Simulation summary

## Si3CGe2 in Imm2, neutral C interstitial, 30-atom cell
DFT-LDA results
density of states within about 0.4 eV of the Fermi level: 0.113 states/eV per atom

## Ta3Sn in Pm-3n, #223, Au at the Sn position (Au_Sn), 1 in 8
GAM results
substitution energy: 1.38 eV

## YAgSSe(0001) surface in R-3m, #166, 10.9 Å film
DFT-LDA results
calculated band gap: 1.54 eV

## Ru5Rh(100) surface in C2/m, #12, 12.3 Å film
DFT (PBEsol) results
calculated band gap: 0.00 eV

## TaSi2 in P3112, Sc substituting for Ta, 1 in 9
DFT (PBEsol) results
density of states within about 0.4 eV of the Fermi level: 0.276 states/eV per atom

## Fe2Ir in C2/m, #12
r2SCAN meta-GGA results
density of states within about 0.2 eV of the Fermi level: 0.682 states/eV per atom
spin polarisation near the Fermi level: -24.75 %
largest spin moment on one atom: 3.050 μB

## shandite-type Pd3Tl2S2, Cd at the Tl position (Cd_Tl) (8-fold site), 1 in 8
r2SCAN meta-GGA results
lattice constant a: 5.871 Å
lattice constant c: 14.11 Å
mean distance from the doped site to its 8 nearest neighbours: 2.928 Å
change in volume per atom: -0.877 %

## Ge7Si5C2 in R3m, neutral Ge vacancy (site 7 of 7), 42-atom cell, from the pure elements
r2SCAN meta-GGA results
formation energy: 2.75 eV

## MgPb4S4Se in Imm2, #44
r2SCAN meta-GGA results
electron effective mass: 0.23 m_e

## Ti6CuTeSe in P-6, #174
r²SCAN+SOC results
volume: 16.7 Å³/atom

## Ti2Co2Pd in P4/mbm, #127
PET-OMat-S (machine-learned potential) results
shear modulus (Hill average): 59.05 GPa
Young's modulus (Hill average): 158.7 GPa
elastic constant C11: 244.8 GPa
elastic constant C12: 156.0 GPa
elastic constant C13: 116.7 GPa
elastic constant C33: 253.5 GPa

## V6IrRh in Pm-3, #200
MACE-MPA-0 (machine-learned potential) results
energy of mixing from V3Ir and V3Rh in the Pm-3n structure: -0.474 meV/atom